DFT results

compound & space group & system & functional & remark & result & expt. \\
\hline
WN (tungsten mononitride) & P6$_{3}$mc & (10$\bar{1}$0) surface plane, 10.1 Å film & optB86b-vdW & - & work function 5.10 eV & WN (phase not stated): work function 5 eV (capacitor top electrode material) \\
Ga2NP & P3m1 & neutral P vacancy (site 1 of 2), 32-atom cell, from the pure elements & r²SCAN & - & formation energy 2.01 eV & - \\
GeSi5N8 & Pm & Al substituting for Si (site 4 of 5), 1 in 10 & PBEsol & doubtful: the moment doesn't fit the electron count, so bands are partly filled on this k-mesh & net spin moment of the cell 0.666 μB; largest spin moment on one atom 0.110 μB & - \\
ordered RbCsSe$_{1.5}$S$_{1.5}$ & Cm & - & PBE & - & lattice constant a 10.96 Å; lattice constant b 7.953 Å; lattice constant c 8.279 Å; density 3.542 g/cm³; mean distance to the nearest neighbour 2.739 Å; β of the conventional cell 90.10 ° & - \\
fluorite-type CoSi2 & Fm-3m & (110) surface, 9.4 Å film & PBEsol & - & surface energy 2.00 J/m2 & - \\
MgRuSn$_{4}$ & I4/mcm & neutral missing Ru atom (VRu), 24-atom cell, from the pure elements & SevenNet-l3i5 (machine-learned potential) & - & formation energy 1.39 eV & - \\
InGaAlN$_{3}$ & P3m1 & neutral missing N atom (VN) (next to 3 Al and 1 In), 36-atom cell & PBE & doubtful: the moment doesn't fit the electron count, so bands are partly filled on this k-mesh & theoretical widest gap near the Fermi level 0.956 eV; theoretical gap between filled and empty levels 0.000 eV & - \\
body-centered cubic molybdenum & - & neutral monovacancy (VMo), 32-atom cell, from the pure elements & PBE & doubtful & formation energy 2.74 eV & Mo (Im-3m): vacancy formation energy 3 eV (positron annihilation) \\
TeCrO6 & Pm & 2D sheet, 2 layers & PBE & doubtful & ionization energy 7.39 eV & - \\
CsSbF$_{6}$ (cesium hexafluoroantimonate) & R$\bar{3}$ & (11$\bar{2}$0) surface plane, 7.6 Å film & r²SCAN & - & theoretical smallest direct gap 6.420 eV & - \\
As$_{2}$Se$_{3}$ (arsenic selenide) & C2/m & two-dimensional (2D) nanosheet, 2 layers & HSE06@PBE & - & electron affinity 4.21 eV & - \\
Ga$_{2}$AlP$_{3}$ & Cc & - & r²SCAN & - & lattice constant a 11.54 Å; lattice constant b 6.665 Å; lattice constant c 7.416 Å; density 3.531 g/cm³; mean distance to the nearest neighbour 2.360 Å; β of the conventional cell 121.2 ° & - \\
LaYTa$_{2}$O$_{8}$ & C2 & - & PBEsol & - & hole mass (harmonic mean over directions) 2.056 m_e & - \\
Ag$_{2}$CO$_{3}$ (silver(I) carbonate) & P2$_{1}$/m & (001) surface plane, 10.0 Å film & PBE & - & surface energy 0.23 J/m2 & - \\
RuGe & Pm-3m & - & PET-OMAD-S (machine-learned potential) & - & formation energy -0.31 eV/atom & - \\
InAl3O6 & R3 & neutral Al-on-In antisite, 40-atom cell, from the pure elements & PBEsol & - & formation energy -3.55 eV & - \\
ordered LiMg$_{0.5}$Zn$_{0.5}$Ag$_{2}$ & R$\bar{3}$m & (10$\bar{1}$0) surface plane, 6.6 Å film & PBE & doubtful & density of states within about 0.2 eV of the Fermi level 0.350 states/eV per atom & - \\
TiSnS2Se2 & P3m1 & neutral Sn interstitial, 24-atom cell & r2SCAN+D3(BJ) & - & largest shift of a host atom 0.397 Å & - \\
ordered Ta$_{0.5}$Nb$_{0.5}$C & R$\bar{3}$m & (10$\bar{1}$0) surface plane, 3.7 Å film & PBE & - & work function 3.69 eV & - \\
Fe3Sn & P63/mmc & (0001) surface, 4.3 Å film & PBEsol & - & mean distance to the nearest neighbour 2.453 Å; distance between the film's outermost nuclei 2.957 Å; shortest distance between two atoms 2.358 Å & - \\
WC-type niobium mononitride & P$\bar{6}$m2 & (11$\bar{2}$0) surface plane, 5.9 Å film & PBEsol & - & surface energy 3.19 J/m2 & - \\
HfTiN$_{2}$O & Cc & - & PBE & - & density 7.668 g/cm³; mean distance to the nearest neighbour 1.963 Å; lattice constant a 9.049 Å; lattice constant b 5.385 Å; lattice constant c 5.763 Å; β of the conventional cell 123.5 ° & - \\
L12 Ni3Mn & Pm-3m & (111) surface, 6.1 Å film & PBE & - & net magnetic moment 1.32 μB/atom & - \\
Ag$_{3}$O$_{4}$ (silver(II,III) oxide) & P2$_{1}$/c & (010) surface plane, 4.6 Å film & PBE+D3(BJ) & doubtful: it includes the strain energy of another functional's geometry & surface energy 1.22 J/m2 & - \\
TiSiC$_{2}$ & P3m1 & - & revTPSS & - & theoretical widest gap near the Fermi level 1.003 eV; theoretical gap between filled and empty levels 1.003 eV & - \\
Zr$_{2}$CSn MAX phase & - & (11$\bar{2}$0) surface plane, 6.7 Å film & PBE & - & density of states within about 0.2 eV of the Fermi level 0.671 states/eV per atom & - \\
C15b ZrNi$_{5}$ & - & neutral missing Ni atom (VNi) (16-fold site), 24-atom cell, Zr-rich & AM05 & doubtful: it includes the strain energy of another functional's geometry & formation energy 1.29 eV & - \\
Pb4SnSe5 & R-3m & (11-20) surface, 8.7 Å film & r²SCAN & doubtful: it includes the strain energy of another functional's geometry & surface energy 0.30 J/m2 & - \\
hexagonal tantalum disilicide & - & - & r²SCAN & - & density of states within about 0.2 eV of the Fermi level 0.341 states/eV per atom & - \\
BN (boron nitride) & P$\bar{6}$m2 & two-dimensional (2D) nanosheet, 3 layers & LDA & - & ionization energy 6.04 eV & - \\
wurtzite aluminum nitride & - & neutral H at an interstitial site (H$_\text{i}$), 36-atom cell & rSCAN & - & theoretical widest gap near the Fermi level 1.885 eV; theoretical gap between filled and empty levels 0.825 eV & undoped AlN (2H, P63mc): band gap 6.2 eV (300 K) \\
InAl2N3 & Cm & - & PET-MAD-S 1.6 (machine-learned potential) & - & formation energy -1.09 eV/atom & - \\